Simulation summary

Tl3La2UTe6 (C2/m) by r2SCAN+rVV10 → formation energy from the elements -1.16 eV atom⁻¹
Co(VO)2(PO4)2·4H2O (P-1) by r2SCAN+U → formation energy from the elements -1.82 eV atom⁻¹